We ran r²SCAN on Pd5AgAs (P4/mmm) and found that its Fermi-level density of states is 0.36 per eV per atom.
When alpha-AlAsO₄ is calculated with r²SCAN + SOC, the valence-band spin splitting is 0.00 meV and the conduction-electron spin splitting is 0.00 meV.
We ran r²SCAN+rVV10 on Cu2ZnGeTe4 (I-42m) and found that its ρλ along the worst axis is 594 ×10⁻¹⁶ Ω m².
We ran r²SCAN on ordered TiIn₀.₂Ga₀.₈ (P4/mmm) and found that its mean atoms-in-molecules (AIM) charge on Ti is 0.93 e, its mean atoms-in-molecules (AIM) charge on In is -0.77 e and its mean atoms-in-molecules (AIM) charge on Ga is -0.97 e.
We ran r²SCAN on Sc₂CrZrS₆ (R3) and found that its Fermi-level density of states is 0.30 per eV per atom.
When BiMgCo3O8 (R-3m) is calculated with r²SCAN+U, the me* (∥ ab) is 0.94 m0 and the electron effective mass me* along the c direction is 1.5 m0.
When Ti₆PdAu (Pm3̄) is calculated with r²SCAN, the occupation n_3d per Ti atom is 3.0, the barycentre of the filled part of the Ti 3d band referenced to the Fermi energy is -1.21 eV, the occupation n_4d per Pd atom is 9.1, the barycentre of the filled part of the Pd 4d band referenced to the Fermi energy is -3.86 eV, the occupation n_5d per Au atom is 9.4 and the barycentre of the filled part of the Au 5d band referenced to the Fermi energy is -5.68 eV.
When MnTeS (F4̄3m) is calculated with r²SCAN, the formation energy is -0.61 eV atom⁻¹.
We ran r²SCAN shifted to the HSE06 gap on NaLi2Np3Se6 (C2/m) and found that its refractive index at 34° from [001] at a wavelength of 589 nm is 2.57, its refractive index along the b axis at 589 nm is 3.16 and its real part of the refractive index at 589 nm with the electric field 45° off the a axis is 3.42.
When K₂AlHF₄ (P4/mmm) is calculated with r²SCAN shifted to the HSE06 gap, the refractive index at 589 nm (E ⊥ c) is 1.39 and the n (E ∥ c, λ = 589 nm) is 1.43.
When HfTi5Fe4 (P4/mmm) is calculated with r²SCAN, the Hf-site Vzz is 0.66 ×10²¹ V/m², the electric field gradient asymmetry η at the hafnium nucleus is 0.00, the absolute value of eQV_zz/h at the hafnium nucleus is 53.4 MHz and the maximum hafnium nuclear quadrupole resonance (NQR) frequency is 11.4 MHz.
When Ag3Au3In2 (Pmmm) is calculated with r²SCAN, the occupation n_5p per In atom is 2.4 and the barycentre of the filled part of the In 5p band referenced to the Fermi energy is -3.86 eV.
We ran r²SCAN on La₁₂MgGe₅ (Immm) and found that its total magnetic moment per atom is 0.09 μB/atom.
We ran r²SCAN on Ca₂Al₃Sn (R3̄m) and found that its ωp is 5.00 eV, its rms band velocity at the Fermi level is 7.37 ×10⁵ m/s, its ρ·λ is 15.4 ×10⁻¹⁶ Ω m², its lowest Drude plasma frequency is 4.99 eV, its maximum plasma energy ħω_p is 5.04 eV and its product of resistivity and electron mean free path along the most favourable axis is 15.0 ×10⁻¹⁶ Ω m².
When Mg₆Ir₅In (Cmmm) is calculated with r²SCAN, the volume-specific absorption cross-section σ_abs/V of a small sphere in H₂O (400–700 nm) is 22 μm²/μm³ and the volume-specific absorption cross-section σ_abs/V of a small sphere in H₂O (700–1350 nm) is 3.9 μm²/μm³.
We ran r²SCAN+rVV10 on Cs₄Cr₂S₅ (P1̄) and found that its first-neighbor distance r(Cr–S) is 2.21 Å and its first-neighbor distance r(Cs–S) is 3.30 Å.
When Pb(NH₃)₂Br₂ (C2/m) is calculated with r²SCAN+rVV10 shifted to the HSE06 gap, the refractive index at 42° from [001] at a wavelength of 589 nm is 1.76, the real part of the refractive index at 589 nm with the electric field 35° off the a axis is 1.95 and the refractive index along the b axis at 589 nm is 1.97.
When ordered HfNiSn₀.₅Ge₀.₅ (Pm) is calculated with r²SCAN, the E_above_hull is 20 meV atom⁻¹, the cohesive energy Ec is 5.58 eV atom⁻¹, the density ρ is 10.48 g/cm3 and the spin-orbit-corrected formation energy per atom is -0.721 eV atom⁻¹.
When Li₂O (P4₂/mnm) is calculated with r²SCAN, the Pugh's ratio B/G is 2.34, the longitudinal speed of sound is 7.95 km s⁻¹, the transverse sound velocity is 4.15 km s⁻¹, the average sound velocity is 4.64 km s⁻¹, the Debye temperature θD is 657 K and the κph,min is 2.0 W/(m·K).
When KMnPaSe₄ (P2₁/m) is calculated with r²SCAN+rVV10, the formation energy is -1.33 eV atom⁻¹.
When RbPdH2F8 (P-1) is calculated with r²SCAN shifted to the HSE06 gap, the real part of the refractive index at 589 nm with the electric field 19° off the a axis is 0.51, the RI at 589 nm (vibration direction 42° from b) is 0.66 and the n(589 nm, E ⊥ ab) is 1.67.
We ran r²SCAN on ThCoAs (P3̄m1) and found that its N(EF) including spin-orbit coupling is 0.61 per eV per atom.
We ran r²SCAN+rVV10 on Zn4MnTe4Se (I-4) and found that its me* (∥ ab) is 0.62 m0 and its electron effective mass me* along the c direction is 0.68 m0.
We ran r²SCAN on NbFeAs (Pnma) and found that its occupation n_4p per As atom is 3.7 and its barycentre of the filled part of the As 4p band referenced to the Fermi energy is -5.45 eV.